Simulation summary

1. a-SiO2, one HF molecule, closest guest–host pair H···O at 1.68 Å, in one cell's bottleneck, bounded by a ring of 10 Si plus 10 O and centred 2.34 Å from the nearest atom of the glass without the guest: r²SCAN+rVV10 (remark: not checked against measurements; a learned potential made the glass) barrier to permeation (highest point of the easiest path through the glass, relative to the free gas) -0.03 eV, barrier to diffusion (highest point of the easiest path through the glass, relative to the lowest site) 0.46 eV, zero-point correction to the barrier to permeation 0.08 eV
2. hydrogenated silicon nitride glass (SiN:H, H atomic fraction 20%) represented by Si44N62H26, one CO molecule, bottleneck in one glass cell, ring composition 6 Si + 6 N, center-to-nearest-atom distance 0.84 Å in the unperturbed host, shortest contact r(C···H) = 1.89 Å: r²SCAN+rVV10 (remark: not checked against measurements; the glass is a bond-switching model; for the intact gas, which may also react with the glass) barrier to permeation (highest point of the easiest path through the glass, relative to the free gas) 3.43 eV, barrier to diffusion (highest point of the easiest path through the glass, relative to the lowest site) 3.84 eV, zero-point correction to the barrier to permeation 0.07 eV
3. a-Si4O5N2, one NO molecule, bottleneck of one simulation cell, ring of 6 Si + 1 N + 5 O, centred 1.97 Å from the closest atom of the pristine glass, closest contact N···O 2.33 Å: r²SCAN+rVV10 (remark: not checked against measurements; a learned potential made the glass; the search can miss sites where the gas takes an electron or reacts) barrier to permeation (highest point of the easiest path through the glass, relative to the free gas) 1.24 eV, barrier to diffusion (highest point of the easiest path through the glass, relative to the lowest site) 1.62 eV, zero-point correction to the barrier to permeation 0.06 eV
4. organosilicate glass (SiCOH) with two methyl groups to three Si (modelled as Si27C18O45H54), one H2 molecule, at one cell's bottleneck, in a ring of 11 Si and 11 O atoms, centred 1.8 Å from the nearest atom of the undisturbed glass, closest contact H to O 2.29 Å: r²SCAN+rVV10 (remark: not checked against measurements; the glass is a bond-switching model; the top is approximate, as no saddle converged) barrier to permeation (highest point of the easiest path through the glass, relative to the free gas) 0.28 eV, barrier to diffusion (highest point of the easiest path through the glass, relative to the lowest site) 0.38 eV, zero-point correction to the barrier to permeation 0.10 eV
5. H-free a-SiO_xC_y with 9 at.% C (cell composition Si42C10O64), one H2 molecule, closest guest–host pair H···O at 2.21 Å, in one cell's bottleneck, bounded by a ring of 7 Si plus 7 O and centred 2.3 Å from the nearest atom of the glass without the guest: PBE0-D3(BJ) on r²SCAN+rVV10 geometries (remark: not checked against measurements; the glass is a bond-switching model) barrier to permeation (highest point of the easiest path through the glass, relative to the free gas) 0.18 eV, barrier to diffusion (highest point of the easiest path through the glass, relative to the lowest site) 0.33 eV
6. hydrogenated amorphous silicon, with 10% H (modelled as H12Si108), one CH4 molecule, at one cell's bottleneck, in a ring of 11 Si atoms, centred 0.84 Å from the nearest atom of the undisturbed glass, closest contact H to H 1.86 Å: r²SCAN on r²SCAN+rVV10 geometries (remark: not checked against measurements; a learned potential made the glass) barrier to permeation (highest point of the easiest path through the glass, relative to the free gas) 3.70 eV, barrier to diffusion (highest point of the easiest path through the glass, relative to the lowest site) 2.67 eV
7. FSG dielectric (SiOF) with [F] = 7 at.% (Si36F8O68), one HCl molecule, closest guest–host pair H···O at 1.61 Å, in one cell's bottleneck, bounded by a ring of 8 Si plus 8 O and centred 2.35 Å from the nearest atom of the glass without the guest: r²SCAN on r²SCAN+rVV10 geometries (remark: not checked against measurements; the glass is a bond-switching model) barrier to permeation (highest point of the easiest path through the glass, relative to the free gas) 0.69 eV, barrier to diffusion (highest point of the easiest path through the glass, relative to the lowest site) 0.91 eV
8. hydrogenated amorphous carbon (a-C:H) with 36% H (modelled as C96H54), one Ne atom, at one cell's bottleneck, in a ring of 21 C atoms, centred 1.44 Å from the nearest atom of the undisturbed glass, closest contact Ne to H 1.91 Å: rev-vdW-DF2 on r²SCAN+rVV10 geometries (remark: not checked against measurements; the glass is a bond-switching model) barrier to permeation (highest point of the easiest path through the glass, relative to the free gas) 0.82 eV, barrier to diffusion (highest point of the easiest path through the glass, relative to the lowest site) 0.94 eV
9. amorphous SiO2 network averaging 1/6 OH group per Si atom (model stoichiometry Si36O75H6), one N2 molecule, bottleneck in one glass cell, ring composition 7 Si + 7 O, center-to-nearest-atom distance 2.06 Å in the unperturbed host, shortest contact r(N···H) = 2.26 Å: PBE0-D3(BJ) on r²SCAN+rVV10 geometries (remark: not checked against measurements; the glass is a bond-switching model) barrier to permeation (highest point of the easiest path through the glass, relative to the free gas) 1.59 eV, barrier to diffusion (highest point of the easiest path through the glass, relative to the lowest site) 1.88 eV
10. a-SiBCN containing 8 at.% H (Si28B24N54C8H10 cell), one Ne atom, at the bottleneck in one glass model, encircled by 8 Si, 3 B and 11 N atoms, centred 1.97 Å from the closest atom of the undistorted host, tightest contact 2.06 Å from guest Ne to host H: r²SCAN+rVV10 (remark: not checked against measurements; the glass is a bond-switching model) barrier to permeation (highest point of the easiest path through the glass, relative to the free gas) 0.37 eV, barrier to diffusion (highest point of the easiest path through the glass, relative to the lowest site) 0.55 eV, zero-point correction to the barrier to permeation 0.03 eV
11. organosilicate glass (SiCOH) with one methyl group to three Si (modelled as Si30C10O55H30), one N2 molecule, at one cell's bottleneck, centred 1.34 Å from the nearest atom of the undisturbed glass, closest contact N to H 2.47 Å: r²SCAN+rVV10 (remark: not checked against measurements; the glass is a bond-switching model) barrier to permeation (highest point of the easiest path through the glass, relative to the free gas) 0.50 eV, zero-point correction to the barrier to permeation 0.04 eV
12. Si32P4O74 model of phosphosilicate glass with one phosphorus atom per eight silicon atoms, one HCl molecule, diffusion bottleneck of a single cell, in an Si8P2O10 ring, centered 2.03 Å from the closest atom of the guest-free glass, closest contact d(H–O) = 1.36 Å: rev-vdW-DF2 on r²SCAN+rVV10 geometries (remark: not checked against measurements; the glass is a bond-switching model; for the intact gas, which may also react with the glass) barrier to permeation (highest point of the easiest path through the glass, relative to the free gas) 0.69 eV, barrier to diffusion (highest point of the easiest path through the glass, relative to the lowest site) 1.15 eV
13. a-SiC:H with 42 at.% H (modeled as Si40C44H60), one Ar atom, bottleneck in one glass cell, ring composition 12 Si + 12 C, center-to-nearest-atom distance 1.4 Å in the unperturbed host, shortest contact r(Ar···H) = 2.23 Å: r²SCAN on r²SCAN+rVV10 geometries (remark: not checked against measurements; the glass is a bond-switching model) barrier to permeation (highest point of the easiest path through the glass, relative to the free gas) 2.63 eV, barrier to diffusion (highest point of the easiest path through the glass, relative to the lowest site) 2.03 eV
14. amorphous Nb2O5, one H2 molecule, at one cell's bottleneck, in a ring of 6 Nb and 6 O atoms, centred 2.01 Å from the nearest atom of the undisturbed glass, closest contact H to O 2.27 Å: rev-vdW-DF2 on r²SCAN+rVV10 geometries (remark: not checked against measurements; a learned potential made the glass; bonds of the glass change) barrier to permeation (highest point of the easiest path through the glass, relative to the free gas) 0.23 eV, barrier to diffusion (highest point of the easiest path through the glass, relative to the lowest site) 0.40 eV
15. OSG (SiCOH) with a Si-CH2-Si to Si-O-Si ratio of 1:3 (Si32C16O48H32 cell), one CH4 molecule, one simulation cell's bottleneck, Si10C3O7 ring, centered 1.65 Å from the closest atom of the pristine glass, closest contact H···H = 1.86 Å: PBE0-D3(BJ) on r²SCAN+rVV10 geometries (remark: not checked against measurements; the glass is a bond-switching model) barrier to permeation (highest point of the easiest path through the glass, relative to the free gas) 1.22 eV, barrier to diffusion (highest point of the easiest path through the glass, relative to the lowest site) 1.58 eV
16. a-SiOCN containing 11 at.% H (Si40O40N18C10H14 cell), one CO2 molecule, at one cell's bottleneck, in a ring of 8 Si, 2 C, 1 N and 5 O atoms, centred 1.86 Å from the nearest atom of the undisturbed glass, closest contact C to H 2.35 Å: r²SCAN on r²SCAN+rVV10 geometries (remark: not checked against measurements; the glass is a bond-switching model; for the intact gas, which may also react with the glass) barrier to permeation (highest point of the easiest path through the glass, relative to the free gas) 1.41 eV, barrier to diffusion (highest point of the easiest path through the glass, relative to the lowest site) 1.71 eV
17. a-ZrO2, one Ne atom, closest guest–host pair Ne···O at 2.28 Å, in one cell's bottleneck, bounded by a ring of 4 Zr plus 4 O and centred 0.75 Å from the nearest atom of the glass without the guest: rev-vdW-DF2 on r²SCAN+rVV10 geometries (remark: not checked against measurements; a learned potential made the glass; bonds of the glass change) barrier to permeation (highest point of the easiest path through the glass, relative to the free gas) 2.95 eV, barrier to diffusion (highest point of the easiest path through the glass, relative to the lowest site) 2.43 eV
18. a-HfO2, one Ne atom, closest guest–host pair Ne···O at 2.18 Å, in one cell's bottleneck, bounded by a ring of 5 Hf plus 5 O and centred 0.82 Å from the nearest atom of the glass without the guest: PBE0-D3(BJ) on r²SCAN+rVV10 geometries (remark: not checked against measurements; a learned potential made the glass; bonds of the glass change) barrier to permeation (highest point of the easiest path through the glass, relative to the free gas) 2.15 eV, barrier to diffusion (highest point of the easiest path through the glass, relative to the lowest site) 1.67 eV
19. a-Ta2O5, one N2 molecule, closest guest–host pair N···O at 2.41 Å, in one cell's bottleneck, bounded by a ring of 5 Ta plus 5 O and centred 1.31 Å from the nearest atom of the glass without the guest: r²SCAN on r²SCAN+rVV10 geometries (remark: not checked against measurements; a learned potential made the glass; bonds of the glass change) barrier to permeation (highest point of the easiest path through the glass, relative to the free gas) 3.71 eV, barrier to diffusion (highest point of the easiest path through the glass, relative to the lowest site) 3.77 eV